Simulation summary

one Re atom on a substrate-free 1T-HfSe2 single layer with an isolated Se vacancy in the upper atomic plane of Se, at the site where it settles coming from above; r2SCAN+rVV10; net atomic charge of Re from Bader analysis: -0.51 e; local magnetic moment on the Re atom from Hirshfeld partitioning: 0.69 Bohr magnetons; spin moment of the whole cell (N↑ − N↓): 1 Bohr magnetons; nearest-neighbor Re–Hf distance: 2.50 Å; nearest-neighbor Re–Se distance: 2.61 Å
tetragonal MoSi2 in I4/mmm, point defect Re_Mo; r²SCAN; q_Bader(Re): -0.67 e; local magnetic moment on Re: 0 Bohr magnetons; relaxation volume: -1.7 Å^3; shortest Re-Si interatomic distance: 2.61 Å; shortest Re-Mo interatomic distance: 3.18 Å
tetragonal Ta4N3 in I4/mmm, point defect Re_i, NaCl-derived structure with ordered structural vacancies; r²SCAN; q_Bader(Re): -0.67 e; local magnetic moment on Re: 0 Bohr magnetons; relaxation volume: 19.0 Å^3; shortest Re-N interatomic distance: 2.33 Å; shortest Re-Ta interatomic distance: 2.38 Å
Re adatom on free-standing 1H-MoSe2 monolayer with a MoSe_6 vacancy, one Mo removed with all six nearest Se, as adsorbed; r2SCAN+rVV10; net atomic charge of Re from Bader analysis: 0.05 e; local magnetic moment on the Re atom from Hirshfeld partitioning: 0.17 Bohr magnetons; spin moment of the whole cell (N↑ − N↓): 1 Bohr magnetons; nearest-neighbor Re–Se distance: 2.46 Å; nearest-neighbor Re–Mo distance: 2.58 Å